Calculated properties

| Formula | Symmetry | Method | Volume per atom [Å^3/atom] |
|---|---|---|---|
| Ni3In2 | Fddd | GGA-PBEsol | 14.6 |
| WFe3Ni4 | I4/mmm | MACE-MPA-0 (machine-learned potential) | 11.7 |